DFT results

compound; space group; system; functional; remark; result; lab value
cryolite-type sodium hexafluorovanadate(III); -; -; HSEsol; -; "calculated widest gap in the density of states around E_F 3.838 eV; calculated energy separation between the highest filled and lowest empty states 3.518 eV; maximum local spin moment 1.636 μB"; -
Rb2AgCrCl6; Fm-3m; neutral point defect Rb_Ag, supercell of 40 atoms; PBEsol; -; "calculated widest gap in the density of states around E_F 0.844 eV; calculated energy separation between the highest filled and lowest empty states 0.844 eV"; -
Cs2Na3LiAs2; Pm; neutral Li vacancy, 32-atom cell; HSE06; doubtful: a missing or small moment may come from starting with too little spin, or none; "calculated widest gap in the density of states around E_F 0.848 eV; calculated energy separation between the highest filled and lowest empty states 0.000 eV"; -
Be26AsTe25; R3; -; rVV10; -; "calculated widest gap in the density of states around E_F 1.814 eV; calculated energy separation between the highest filled and lowest empty states 0.000 eV"; -
Cu2TeBr6; R-3; neutral point defect Te_Cu, supercell of 36 atoms; r²SCAN+D3(BJ); -; "calculated widest gap in the density of states around E_F 0.906 eV; calculated energy separation between the highest filled and lowest empty states 0.000 eV"; -
InAl5As6; C2; neutral point defect As_i, supercell of 48 atoms; HSE06; -; "calculated widest gap in the density of states around E_F 0.664 eV; calculated energy separation between the highest filled and lowest empty states 0.664 eV; total magnetization of the cell 1 μB; maximum local spin moment 0.193 μB"; -
Rb3KAg2P2; Pm; neutral K vacancy, 32-atom cell; HSE06; -; "calculated widest gap in the density of states around E_F 1.608 eV; calculated energy separation between the highest filled and lowest empty states 0.000 eV; total magnetization of the cell 1 μB; maximum local spin moment 0.137 μB"; -
ZnTe2V2O10; P-1; neutral point defect Va_Te, supercell of 30 atoms; HSE06; -; "calculated widest gap in the density of states around E_F 2.802 eV; calculated energy separation between the highest filled and lowest empty states 2.802 eV"; -
zirconium germanate; C2/c; -; PBEsol; doubtful: it relaxed to a cell whose proportions differ from the given one's by over 8%; "calculated widest gap in the density of states around E_F 3.830 eV; calculated energy separation between the highest filled and lowest empty states 3.830 eV"; -
ScCuSnS3; P21/m; point defect Cd_Cu, sublattice concentration 1/6; HSE06; -; "calculated widest gap in the density of states around E_F 1.436 eV; calculated energy separation between the highest filled and lowest empty states 0.000 eV"; -
ordered PtSSe0.5Te0.5; P21/m; -; HSE06+D3(BJ); -; "calculated widest gap in the density of states around E_F 0.354 eV; calculated energy separation between the highest filled and lowest empty states 0.354 eV"; -
InSb3S6; Cmc21; -; HSE06+D3(BJ); -; "calculated widest gap in the density of states around E_F 2.002 eV; calculated energy separation between the highest filled and lowest empty states 2.002 eV"; -
3R-indium monoselenide; -; point defect Au_In (site 2 of 2), x_Au = 7.14%; OFR2; -; "calculated widest gap in the density of states around E_F 0.233 eV; calculated energy separation between the highest filled and lowest empty states 0.172 eV"; undoped InSe (rhombohedral, R3m): band gap = 1.32 eV (indirect)
ordered Ga0.5Al1.5BAs3; P3m1; point defect Te_As (site 6 of 6), sublattice concentration 1/18; HSE06; -; "calculated widest gap in the density of states around E_F 1.018 eV; calculated energy separation between the highest filled and lowest empty states 0.000 eV"; -
tetragonal SrHfO3; I4/mcm; Ti substituting for Hf, 1 in 6; HSE06; -; "calculated widest gap in the density of states around E_F 4.353 eV; calculated energy separation between the highest filled and lowest empty states 4.353 eV"; undoped SrHfO3 (cubic perovskite, Pm-3m): band gap = 6.1 eV
ordered Sn0.2Ge0.8S0.4Te0.6; Cm; neutral point defect v_Te (site 3 of 3), supercell of 30 atoms; HSE12; -; "calculated widest gap in the density of states around E_F 0.668 eV; calculated energy separation between the highest filled and lowest empty states 0.668 eV"; -
Cs2PtF4Cl2; I4/mmm; point defect Ba_Cs, sublattice concentration 1/8; HSE06; -; "calculated widest gap in the density of states around E_F 2.837 eV; calculated energy separation between the highest filled and lowest empty states 0.000 eV; total magnetization of the cell 1 μB; maximum local spin moment 0.152 μB"; -
Fr2NaTlF6; Fm-3m; neutral point defect v_Fr, supercell of 40 atoms; r²SCAN+D4; -; calculated widest gap in the density of states around E_F 4.320 eV; -
Na2ZnSnTe4; I-4; point defect Cd_Zn, sublattice concentration 1/4; PBEsol; -; "calculated widest gap in the density of states around E_F 1.129 eV; calculated energy separation between the highest filled and lowest empty states 1.129 eV"; -
ordered Hf0.5Zr0.5SSe; -; point defect Te_S (next to 2 Hf and 1 Zr) in a sheet, sublattice concentration 1/12; HISS+SOC; -; "calculated widest gap in the density of states around E_F 1.660 eV; calculated energy separation between the highest filled and lowest empty states 1.660 eV"; -
La2YLuO6; P21/c; point defect Ba_La, sublattice concentration 1/8; r2SCAN; -; "calculated widest gap in the density of states around E_F 4.778 eV; calculated energy separation between the highest filled and lowest empty states 0.000 eV"; -
Rb5AgSb2; R-3m; neutral point defect v_Ag, supercell of 32 atoms; PBEsol+D3(BJ); -; "calculated widest gap in the density of states around E_F 0.297 eV; calculated energy separation between the highest filled and lowest empty states 0.034 eV"; -
silica; C2/m; point defect As_O (site 8 of 8), sublattice concentration 1/24; HSE12s; -; "calculated widest gap in the density of states around E_F 2.670 eV; calculated energy separation between the highest filled and lowest empty states 2.670 eV; total magnetization of the cell 1 μB; maximum local spin moment 0.413 μB"; undoped SiO2 (phase not stated): band gap = 9.0 eV (indirect)
ordered Sn0.5Ge1.5SiN4; C2/m; neutral point defect v_Ge (4-fold site), supercell of 28 atoms; B1WC; doubtful: the moment doesn't fit the electron count, so bands are partly filled on this k-mesh; "calculated widest gap in the density of states around E_F 1.149 eV; calculated energy separation between the highest filled and lowest empty states 0.000 eV; total magnetization of the cell 1.333 μB; maximum local spin moment 0.500 μB"; -
AgNCO; R-3; -; r²SCAN50; -; "calculated widest gap in the density of states around E_F 7.277 eV; calculated energy separation between the highest filled and lowest empty states 7.277 eV"; -
Na2BiInSe4; P2/m; neutral Na-on-In antisite, 32-atom cell; r²SCAN+D3(BJ); -; "calculated widest gap in the density of states around E_F 1.521 eV; calculated energy separation between the highest filled and lowest empty states 0.000 eV"; -
trivanadium heptoxide; Pmmn; neutral point defect Va_V (8-fold site), supercell of 40 atoms; HSE06+D3(BJ); -; "calculated widest gap in the density of states around E_F 2.920 eV; calculated energy separation between the highest filled and lowest empty states 2.920 eV; total magnetization of the cell 1 μB; maximum local spin moment 0.835 μB"; -
cubic double perovskite barium zinc tungstate; -; point defect Mo_W, sublattice concentration 1/4; HSE06@PBE; -; "calculated widest gap in the density of states around E_F 4.455 eV; calculated energy separation between the highest filled and lowest empty states 4.455 eV"; -
Sr2TiPtO6; I4/m; point defect Bi_Pt, sublattice concentration 1/4; HSE06; -; "calculated widest gap in the density of states around E_F 0.823 eV; calculated energy separation between the highest filled and lowest empty states 0.000 eV"; -
bismuth selenoiodide; P21/m; point defect Sn_Bi, x_Sn = 12.5%; r²SCAN+D3(BJ); -; "calculated widest gap in the density of states around E_F 0.864 eV; calculated energy separation between the highest filled and lowest empty states 0.000 eV"; undoped BiSeI (Pnma): optical gap = 1.32 eV (light polarised E perpendicular to c)
ordered Ga0.5Al0.5P0.625As0.375; Pmm2; -; r2SCAN; -; "calculated widest gap in the density of states around E_F 1.742 eV; calculated energy separation between the highest filled and lowest empty states 1.742 eV"; -
In2GaPAs2; Pm; -; GW (G0W0@r²SCAN); -; "calculated widest gap in the density of states around E_F 0.613 eV; calculated energy separation between the highest filled and lowest empty states 0.613 eV"; -